Relaxed structures from a DFT study of Ni(CH3CH(CH3)NC(CH3)NC(CH3)CH3) adsorbed on Al-terminated NiAl(100)

They can include metastable forms and reference structures, such as a clean host or a free molecule. Learned potentials proposed many of the starting structures, and made any amorphous part.

A slab (Al72C8H16N2Ni55), relaxed in rev-vdW-DF2 with the first 72 atoms held:
153
Lattice="12.2214 0 0 0 12.2214 0 0 0 27.5" pbc="T T F"
Al 2.037 0 6
Al 6.111 0 6
Al 10.184 0 6
Al 0 2.037 6
Al 4.074 2.037 6
Al 8.148 2.037 6
Al 2.037 4.074 6
Al 6.111 4.074 6
Al 10.184 4.074 6
Al 0 6.111 6
Al 4.074 6.111 6
Al 8.148 6.111 6
Al 2.037 8.148 6
Al 6.111 8.148 6
Al 10.184 8.148 6
Al 0 10.184 6
Al 4.074 10.184 6
Al 8.148 10.184 6
Ni 0 0 7.44
Ni 4.074 0 7.44
Ni 8.148 0 7.44
Ni 2.037 2.037 7.44
Ni 6.111 2.037 7.44
Ni 10.184 2.037 7.44
Ni 0 4.074 7.44
Ni 4.074 4.074 7.44
Ni 8.148 4.074 7.44
Ni 2.037 6.111 7.44
Ni 6.111 6.111 7.44
Ni 10.184 6.111 7.44
Ni 0 8.148 7.44
Ni 4.074 8.148 7.44
Ni 8.148 8.148 7.44
Ni 2.037 10.184 7.44
Ni 6.111 10.184 7.44
Ni 10.184 10.184 7.44
Al 2.037 0 8.881
Al 6.111 0 8.881
Al 10.184 0 8.881
Al 0 2.037 8.881
Al 4.074 2.037 8.881
Al 8.148 2.037 8.881
Al 2.037 4.074 8.881
Al 6.111 4.074 8.881
Al 10.184 4.074 8.881
Al 0 6.111 8.881
Al 4.074 6.111 8.881
Al 8.148 6.111 8.881
Al 2.037 8.148 8.881
Al 6.111 8.148 8.881
Al 10.184 8.148 8.881
Al 0 10.184 8.881
Al 4.074 10.184 8.881
Al 8.148 10.184 8.881
Ni 0 0 10.321
Ni 4.074 0 10.321
Ni 8.148 0 10.321
Ni 2.037 2.037 10.321
Ni 6.111 2.037 10.321
Ni 10.184 2.037 10.321
Ni 0 4.074 10.321
Ni 4.074 4.074 10.321
Ni 8.148 4.074 10.321
Ni 2.037 6.111 10.321
Ni 6.111 6.111 10.321
Ni 10.184 6.111 10.321
Ni 0 8.148 10.321
Ni 4.074 8.148 10.321
Ni 8.148 8.148 10.321
Ni 2.037 10.184 10.321
Ni 6.111 10.184 10.321
Ni 10.184 10.184 10.321
Al 2.03 0.005 11.779
Al 10.181 0.004 11.791
Al 4.098 2.027 11.772
Al 8.152 2.038 11.799
Al 12.21 2.044 11.795
Al 2.035 4.094 11.755
Al 6.132 4.057 11.777
Al 10.188 4.071 11.784
Al 0.001 6.118 11.786
Al 4.067 6.118 11.754
Al 8.148 6.086 11.776
Al 2.024 8.14 11.772
Al 6.104 8.127 11.751
Al 10.185 8.173 11.787
Al 4.069 10.186 11.766
Al 8.156 10.192 11.786
Al 12.203 10.186 11.79
Al 6.117 12.213 11.767
Ni 12.178 0.011 13.238
Ni 2.064 2.082 13.183
Ni 4.081 4.104 13.155
Ni 6.089 6.096 13.223
Ni 10.175 6.146 13.231
Ni 4.069 8.121 13.224
Ni 8.115 8.121 13.205
Ni 6.084 10.104 13.201
Ni 2.044 10.167 13.195
Ni 4.047 -0.001 13.294
Ni 8.207 0.026 13.298
Ni 6.145 2.006 13.303
Ni 10.162 2.015 13.303
Ni 8.153 4.042 13.331
Ni 0.051 4.068 13.261
Ni 2.056 6.123 13.273
Ni 12.217 8.166 13.289
Ni 10.174 10.261 13.356
Al 6.113 12.136 14.517
Al 2.048 0.032 14.613
Al 4.079 2.087 14.609
Al 2.087 4.071 14.629
Al 6.068 4.078 14.622
Al 10.237 4.097 14.575
Al 4.082 6.093 14.641
Al 8.135 6.106 14.628
Al 12.216 6.122 14.629
Al 6.098 8.115 14.64
Al 2.053 8.163 14.64
Al 10.14 8.163 14.628
Al 4.056 10.147 14.626
Al 8.101 10.149 14.608
Al 0.039 2.044 14.688
Al 0.032 10.184 14.652
Al 8.128 2.047 14.768
Al 10.121 0.063 14.884
Ni 0.074 12.168 15.886
N 9.507 0.485 16.687
C 8.411 1.507 16.762
H 6.842 12.197 16.901
H 6.253 1.661 17.065
H 9.823 3.127 17.183
C 7.081 0.976 17.317
H 8.113 3.56 17.439
C 8.851 2.748 17.549
H 0.11 9.286 17.594
H 1.898 11.103 17.595
N 11.485 11.909 17.571
C 10.23 0.097 17.763
H 7.054 0.858 18.415
C 11.937 9.683 18.544
C 1.485 11.483 18.545
H 1.68 0.342 18.596
H 8.964 2.559 18.633
H 10.859 9.464 18.577
C 12.21 11.188 18.634
C 9.649 0.083 19.157
H 8.637 0.478 19.18
H 0.206 9.147 19.371
H 2.02 10.987 19.369
H 9.612 11.271 19.535
H 11.863 11.549 19.616
H 10.269 0.668 19.853

A slab (Al72C8H16N2Ni55), relaxed in rev-vdW-DF2 with the first 72 atoms held:
153
Lattice="12.2214 0 0 0 12.2214 0 0 0 27.5" pbc="T T F"
Al 2.037 0 6
Al 6.111 0 6
Al 10.184 0 6
Al 0 2.037 6
Al 4.074 2.037 6
Al 8.148 2.037 6
Al 2.037 4.074 6
Al 6.111 4.074 6
Al 10.184 4.074 6
Al 0 6.111 6
Al 4.074 6.111 6
Al 8.148 6.111 6
Al 2.037 8.148 6
Al 6.111 8.148 6
Al 10.184 8.148 6
Al 0 10.184 6
Al 4.074 10.184 6
Al 8.148 10.184 6
Ni 0 0 7.44
Ni 4.074 0 7.44
Ni 8.148 0 7.44
Ni 2.037 2.037 7.44
Ni 6.111 2.037 7.44
Ni 10.184 2.037 7.44
Ni 0 4.074 7.44
Ni 4.074 4.074 7.44
Ni 8.148 4.074 7.44
Ni 2.037 6.111 7.44
Ni 6.111 6.111 7.44
Ni 10.184 6.111 7.44
Ni 0 8.148 7.44
Ni 4.074 8.148 7.44
Ni 8.148 8.148 7.44
Ni 2.037 10.184 7.44
Ni 6.111 10.184 7.44
Ni 10.184 10.184 7.44
Al 2.037 0 8.881
Al 6.111 0 8.881
Al 10.184 0 8.881
Al 0 2.037 8.881
Al 4.074 2.037 8.881
Al 8.148 2.037 8.881
Al 2.037 4.074 8.881
Al 6.111 4.074 8.881
Al 10.184 4.074 8.881
Al 0 6.111 8.881
Al 4.074 6.111 8.881
Al 8.148 6.111 8.881
Al 2.037 8.148 8.881
Al 6.111 8.148 8.881
Al 10.184 8.148 8.881
Al 0 10.184 8.881
Al 4.074 10.184 8.881
Al 8.148 10.184 8.881
Ni 0 0 10.321
Ni 4.074 0 10.321
Ni 8.148 0 10.321
Ni 2.037 2.037 10.321
Ni 6.111 2.037 10.321
Ni 10.184 2.037 10.321
Ni 0 4.074 10.321
Ni 4.074 4.074 10.321
Ni 8.148 4.074 10.321
Ni 2.037 6.111 10.321
Ni 6.111 6.111 10.321
Ni 10.184 6.111 10.321
Ni 0 8.148 10.321
Ni 4.074 8.148 10.321
Ni 8.148 8.148 10.321
Ni 2.037 10.184 10.321
Ni 6.111 10.184 10.321
Ni 10.184 10.184 10.321
Al 2.042 -0.001 11.8
Al 10.209 0.01 11.773
Al 0.005 2.045 11.768
Al 4.07 2.033 11.791
Al 8.14 2.032 11.779
Al 2.044 4.066 11.786
Al 6.093 4.073 11.789
Al 10.179 4.072 11.766
Al 4.074 6.086 11.787
Al 8.135 6.118 11.773
Al 12.214 6.131 11.751
Al 6.112 8.141 11.786
Al 10.178 8.14 11.754
Al 2.038 8.172 11.776
Al 0.021 10.201 11.777
Al 4.078 10.187 11.784
Al 8.146 10.164 11.755
Al 6.1 12.215 11.796
Ni 6.067 2.027 13.237
Ni 8.154 4.09 13.198
Ni 12.194 4.154 13.2
Ni 2.002 6.138 13.204
Ni 10.18 6.137 13.223
Ni 4.064 8.114 13.23
Ni 12.2 8.162 13.222
Ni 10.192 10.154 13.157
Ni 8.175 12.178 13.182
Ni 0.035 0.031 13.304
Ni 4.053 0.022 13.303
Ni 2.095 2.01 13.296
Ni 10.156 2.037 13.295
Ni 6.105 6.095 13.289
Ni 8.166 8.136 13.273
Ni 2.044 10.216 13.331
Ni 6.163 10.193 13.263
Ni 4.061 3.999 13.355
Al 0.003 2.123 14.518
Al 8.157 2.003 14.618
Al 1.989 4.109 14.608
Al 6.14 4.077 14.647
Al 10.166 4.111 14.626
Al 4.027 6.096 14.626
Al 8.163 6.096 14.64
Al 12.208 6.143 14.64
Al 6.106 8.138 14.629
Al 2.024 8.152 14.628
Al 10.193 8.165 14.641
Al 4.127 10.162 14.575
Al 8.199 10.188 14.629
Al 12.18 10.179 14.622
Al 10.19 12.171 14.609
Al 6.151 12.219 14.691
Al 2.018 12.211 14.768
Al 4.011 1.976 14.88
Ni 6.181 2.1 15.891
N 3.393 1.559 16.684
C 2.306 0.528 16.762
H 0.728 2.048 16.919
H 0.149 0.359 17.063
H 3.735 11.141 17.174
C 0.973 1.045 17.323
H 2.031 10.696 17.446
H 6.111 5.05 17.548
C 2.763 11.513 17.548
N 5.355 2.397 17.564
H 7.962 3.303 17.579
C 4.106 1.97 17.758
H 0.946 1.148 18.423
C 7.561 2.918 18.531
C 5.727 4.652 18.502
H 4.642 4.834 18.528
H 7.794 1.846 18.594
C 6.055 3.159 18.615
H 2.886 11.707 18.629
C 3.521 1.989 19.149
H 2.523 1.559 19.178
H 6.196 5.218 19.322
H 8.076 3.44 19.352
H 3.446 3.027 19.509
H 5.72 2.802 19.603
H 4.16 1.439 19.856

A slab (Al72C8H16N2Ni55), relaxed in rev-vdW-DF2 with the first 72 atoms held:
153
Lattice="12.2214 0 0 0 12.2214 0 0 0 27.5" pbc="T T F"
Al 2.037 0 6
Al 6.111 0 6
Al 10.184 0 6
Al 0 2.037 6
Al 4.074 2.037 6
Al 8.148 2.037 6
Al 2.037 4.074 6
Al 6.111 4.074 6
Al 10.184 4.074 6
Al 0 6.111 6
Al 4.074 6.111 6
Al 8.148 6.111 6
Al 2.037 8.148 6
Al 6.111 8.148 6
Al 10.184 8.148 6
Al 0 10.184 6
Al 4.074 10.184 6
Al 8.148 10.184 6
Ni 0 0 7.44
Ni 4.074 0 7.44
Ni 8.148 0 7.44
Ni 2.037 2.037 7.44
Ni 6.111 2.037 7.44
Ni 10.184 2.037 7.44
Ni 0 4.074 7.44
Ni 4.074 4.074 7.44
Ni 8.148 4.074 7.44
Ni 2.037 6.111 7.44
Ni 6.111 6.111 7.44
Ni 10.184 6.111 7.44
Ni 0 8.148 7.44
Ni 4.074 8.148 7.44
Ni 8.148 8.148 7.44
Ni 2.037 10.184 7.44
Ni 6.111 10.184 7.44
Ni 10.184 10.184 7.44
Al 2.037 0 8.881
Al 6.111 0 8.881
Al 10.184 0 8.881
Al 0 2.037 8.881
Al 4.074 2.037 8.881
Al 8.148 2.037 8.881
Al 2.037 4.074 8.881
Al 6.111 4.074 8.881
Al 10.184 4.074 8.881
Al 0 6.111 8.881
Al 4.074 6.111 8.881
Al 8.148 6.111 8.881
Al 2.037 8.148 8.881
Al 6.111 8.148 8.881
Al 10.184 8.148 8.881
Al 0 10.184 8.881
Al 4.074 10.184 8.881
Al 8.148 10.184 8.881
Ni 0 0 10.321
Ni 4.074 0 10.321
Ni 8.148 0 10.321
Ni 2.037 2.037 10.321
Ni 6.111 2.037 10.321
Ni 10.184 2.037 10.321
Ni 0 4.074 10.321
Ni 4.074 4.074 10.321
Ni 8.148 4.074 10.321
Ni 2.037 6.111 10.321
Ni 6.111 6.111 10.321
Ni 10.184 6.111 10.321
Ni 0 8.148 10.321
Ni 4.074 8.148 10.321
Ni 8.148 8.148 10.321
Ni 2.037 10.184 10.321
Ni 6.111 10.184 10.321
Ni 10.184 10.184 10.321
Al 0 6.124 11.747
Al 10.189 8.156 11.749
Al 2.031 0.01 11.776
Al 10.182 -0.001 11.791
Al 8.149 2.028 11.795
Al 12.212 2.032 11.78
Al 4.068 2.06 11.767
Al 2.055 4.085 11.766
Al 6.105 4.078 11.789
Al 10.159 4.068 11.758
Al 4.084 6.117 11.808
Al 8.127 6.09 11.779
Al 6.099 8.108 11.789
Al 2.051 8.159 11.767
Al 0.001 10.187 11.764
Al 4.079 10.177 11.788
Al 8.16 10.199 11.777
Al 6.132 12.207 11.78
Ni 4.071 0.043 13.141
Ni 6.1 2.016 13.216
Ni 12.21 4.1 13.157
Ni 10.198 6.147 13.192
Ni 2.006 6.169 13.2
Ni 8.175 8.135 13.19
Ni 12.214 8.149 13.222
Ni 6.121 10.137 13.192
Ni 2.039 10.185 13.198
Ni 10.213 10.151 13.243
Ni 0.035 12.204 13.237
Ni 10.162 2.04 13.293
Ni 2.039 2.055 13.279
Ni 4.115 4.045 13.329
Ni 8.089 4.037 13.309
Ni 8.146 0.025 13.36
Ni 6.099 6.037 13.378
Ni 4.067 8.195 13.358
Al 1.982 4.139 14.549
Al 10.217 4.119 14.534
Al 12.212 2.055 14.617
Al 4.019 6.108 14.637
Al 8.182 6.112 14.593
Al 12.212 6.12 14.623
Al 6.16 8.142 14.627
Al 10.186 8.138 14.634
Al 2.001 8.175 14.643
Al 0.029 10.175 14.631
Al 8.153 10.151 14.612
Al 6.088 12.162 14.637
Al 10.239 12.187 14.612
Al 4.031 2.064 14.695
Al 8.176 2.051 14.742
Al 4.083 10.234 14.717
Al 2.046 12.187 14.682
Al 6.104 3.954 14.766
Ni 4.112 0.035 15.913
N 6.29 2.977 16.501
H 2.053 2.157 16.692
N 4.1 2.182 16.679
C 7.715 2.532 16.732
H 8.396 4.613 16.894
H 7.19 0.448 17.232
H 8.92 0.826 17.271
C 5.305 2.485 17.258
H 2.801 4.455 17.346
H 9.616 3.396 17.354
C 8.538 3.636 17.384
C 7.919 1.226 17.514
C 2.829 2.278 17.47
H 2.837 0.161 17.982
C 2.593 3.661 18.082
H 1.535 3.748 18.373
H 8.263 3.768 18.449
C 2.589 1.13 18.455
H 7.895 1.343 18.611
H 1.519 1.099 18.715
C 5.516 2.262 18.733
H 5.548 1.192 18.989
H 3.198 3.864 18.977
H 6.438 2.744 19.069
H 4.689 2.708 19.295
H 3.163 1.219 19.386

A slab (Al72C8H16N2Ni55), relaxed in rev-vdW-DF2 with the first 72 atoms held:
153
Lattice="12.2214 0 0 0 12.2214 0 0 0 27.5" pbc="T T F"
Al 2.037 0 6
Al 6.111 0 6
Al 10.184 0 6
Al 0 2.037 6
Al 4.074 2.037 6
Al 8.148 2.037 6
Al 2.037 4.074 6
Al 6.111 4.074 6
Al 10.184 4.074 6
Al 0 6.111 6
Al 4.074 6.111 6
Al 8.148 6.111 6
Al 2.037 8.148 6
Al 6.111 8.148 6
Al 10.184 8.148 6
Al 0 10.184 6
Al 4.074 10.184 6
Al 8.148 10.184 6
Ni 0 0 7.44
Ni 4.074 0 7.44
Ni 8.148 0 7.44
Ni 2.037 2.037 7.44
Ni 6.111 2.037 7.44
Ni 10.184 2.037 7.44
Ni 0 4.074 7.44
Ni 4.074 4.074 7.44
Ni 8.148 4.074 7.44
Ni 2.037 6.111 7.44
Ni 6.111 6.111 7.44
Ni 10.184 6.111 7.44
Ni 0 8.148 7.44
Ni 4.074 8.148 7.44
Ni 8.148 8.148 7.44
Ni 2.037 10.184 7.44
Ni 6.111 10.184 7.44
Ni 10.184 10.184 7.44
Al 2.037 0 8.881
Al 6.111 0 8.881
Al 10.184 0 8.881
Al 0 2.037 8.881
Al 4.074 2.037 8.881
Al 8.148 2.037 8.881
Al 2.037 4.074 8.881
Al 6.111 4.074 8.881
Al 10.184 4.074 8.881
Al 0 6.111 8.881
Al 4.074 6.111 8.881
Al 8.148 6.111 8.881
Al 2.037 8.148 8.881
Al 6.111 8.148 8.881
Al 10.184 8.148 8.881
Al 0 10.184 8.881
Al 4.074 10.184 8.881
Al 8.148 10.184 8.881
Ni 0 0 10.321
Ni 4.074 0 10.321
Ni 8.148 0 10.321
Ni 2.037 2.037 10.321
Ni 6.111 2.037 10.321
Ni 10.184 2.037 10.321
Ni 0 4.074 10.321
Ni 4.074 4.074 10.321
Ni 8.148 4.074 10.321
Ni 2.037 6.111 10.321
Ni 6.111 6.111 10.321
Ni 10.184 6.111 10.321
Ni 0 8.148 10.321
Ni 4.074 8.148 10.321
Ni 8.148 8.148 10.321
Ni 2.037 10.184 10.321
Ni 6.111 10.184 10.321
Ni 10.184 10.184 10.321
Al 10.175 4.074 11.749
Al 10.194 8.186 11.738
Al 6.099 0.01 11.765
Al 10.187 0.007 11.765
Al 0.024 2.034 11.76
Al 4.088 2.033 11.794
Al 8.135 2.057 11.791
Al 2.038 4.075 11.79
Al 6.1 4.08 11.8
Al 0.024 6.118 11.776
Al 4.072 6.109 11.804
Al 8.107 6.118 11.777
Al 2.032 8.116 11.796
Al 6.111 8.128 11.778
Al 4.069 10.187 11.761
Al 8.151 10.181 11.773
Al 12.217 10.151 11.79
Al 2.059 12.212 11.766
Ni 10.205 2.044 13.145
Ni 10.166 6.134 13.079
Ni 8.138 0.016 13.189
Ni 4.035 4.095 13.225
Ni 12.199 4.075 13.214
Ni 4.092 8.151 13.22
Ni 2.051 10.152 13.19
Ni 6.087 10.185 13.165
Ni 0.025 12.205 13.185
Ni 2.048 1.982 13.269
Ni 6.166 1.999 13.3
Ni 8.142 4.123 13.28
Ni 8.128 8.139 13.273
Ni 10.167 10.315 13.291
Ni 4.092 12.207 13.306
Ni 1.97 6.096 13.4
Ni 6.15 6.129 13.415
Ni 0.072 8.059 13.404
Al 10.188 8.228 14.433
Al 0.012 2.007 14.603
Al 4.085 2.056 14.629
Al 2.006 4.025 14.65
Al 6.088 4.039 14.624
Al 10.161 4.051 14.602
Al 0.028 10.204 14.623
Al 4.082 10.164 14.645
Al 8.103 10.217 14.616
Al 2.032 12.158 14.62
Al 6.147 12.182 14.632
Al 10.182 0.051 14.711
Al 8.197 2.031 14.73
Al 12.013 6.008 14.709
Al 4.062 6.104 14.65
Al 8.275 6.143 14.719
Al 2.101 8.173 14.691
Al 6.111 8.212 14.657
Ni 10.297 2.102 15.936
N 10.664 5.208 16.15
C 9.347 5.961 16.545
H 10.395 7.913 16.678
H 8.316 4.105 17.127
C 11.236 4.511 17.246
C 9.638 7.301 17.22
N 11.061 3.216 17.322
H 8.72 7.906 17.291
H 0.69 1.133 17.482
C 8.514 5.116 17.515
H 7.544 5.612 17.678
H 1.451 2.678 17.925
H 0.022 6.303 17.865
H 10.46 0.676 18.07
H 10.042 7.187 18.244
C 0.738 1.91 18.262
C 12.002 5.311 18.267
C 11.569 2.492 18.518
H 0.722 4.817 18.545
H 8.992 5.009 18.509
C 10.566 1.403 18.894
H 9.575 1.83 19.102
H 1.13 1.451 19.183
H 11.415 5.455 19.192
H 11.63 3.203 19.357
H 10.914 0.863 19.787
